r2SCAN run on Al1 Au6 (#148) finished: enthalpy of formation = -0.08 eV per atom
HSE06 run on Cu1 Mg2 Zr1 (#139) (remark: doubtful: it includes the strain energy of another functional's geometry) finished: enthalpy of formation = -0.08 eV per atom
PET-MAD-S 1.6 (machine-learned potential) run on Al2 Bi1 Ga3 P4 (#160) finished: enthalpy of formation = -0.44 eV per atom
LDA run on Ge1 Te4 Zn2 (#121) finished: enthalpy of formation = -0.12 eV per atom
PBEsol run on Al1 Fe3 V2 (#123) finished: enthalpy of formation = -0.35 eV per atom
PBEsol run on Ta6InBi (Pm-3) finished: enthalpy of formation = 0.15 eV per atom
HSE06 run on Cd5 Mn1 Pt6 (#71) finished: enthalpy of formation = -0.53 eV per atom
PBEsol run on Cl1 Cu1 La1 O7 Ta2 (#123) finished: enthalpy of formation = -2.59 eV per atom
BEEF-vdW run on N6 Ta5 Zr3 (#12) finished: enthalpy of formation = -1.00 eV per atom
r2SCAN run on Pb2Sn4BeCdTe8 (Fmmm) finished: enthalpy of formation = -0.26 eV per atom
PBEsol run on Au1 Pd3 Ti4 (#6) finished: enthalpy of formation = -0.50 eV per atom
LDA run on Ti6P2O (C2/m) (remark: doubtful: it includes the strain energy of another functional's geometry) finished: enthalpy of formation = -1.53 eV per atom
SevenNet-l3i5 (machine-learned potential) run on Cr1 I6 Na1 Rb2 (#164) finished: enthalpy of formation = -1.13 eV per atom
LDA run on gallium antimonate (#30) (remark: doubtful: it includes the strain energy of another functional's geometry) finished: enthalpy of formation = -1.95 eV per atom
r2SCAN run on Pt3Co4Ge4 (P3m1) finished: enthalpy of formation = -0.14 eV per atom
PBEsol run on In3 S4 (#12) finished: enthalpy of formation = -0.56 eV per atom